Formula  Symmetry  Method  Formation energy per atom [eV atom⁻¹]
Pd$_5$Se$_4$  I4/m, No. 87  r2SCAN meta-GGA  -0.26